Computed values

Formula & Space group & Functional & Result & observed \\
\hline
monoclinic Dy2(CN2)3 & C2/m & r²SCAN+rVV10 & density 5.37 g/cm^3; E_hull (compound itself excluded from the hull) -222 meV/atom & - \\
BaCu2GeS4 & P3121 & DFT (r2SCAN) & density 4.46 g/cm^3; E_hull (compound itself excluded from the hull) -3 meV/atom; cohesion energy 4.15 eV atom⁻¹ & BaCu2GeS4 (trigonal): density 4.43 g/cm³ (from lattice parameters, X-ray) \\
orthorhombic HfVMo intermetallic & Imma & DFT (r2SCAN) & density 10.62 g/cm^3; E_hull (compound itself excluded from the hull) -15 meV/atom; cohesion energy 5.70 eV atom⁻¹; N(EF) 1.11 per eV per atom & - \\
monoclinic Dy2GeO5 & C2/c & r²SCAN+rVV10 & density 7.25 g/cm^3; E_hull (compound itself excluded from the hull) 19 meV/atom & - \\